Simulation summary

Q: What does GGA-PBEsol give for InSb (No. 11)?
A: The resistivity ρ at 300 K is 23.7 μΩ cm.

Task: estimate the GGA-PBEsol result for V2IrC (No. 160).
Answer: bulk modulus B0 296 GPa

Task: estimate the PET-OMat-S+D3(BJ) (machine-learned potential) result for ZnSiN2 (No. 166).
Answer: bulk modulus B0 259 GPa

Q: What does r2SCAN-L give for Ti6In2N (No. 225)?
A: The cell volume per atom is 16.2 Å^3/atom.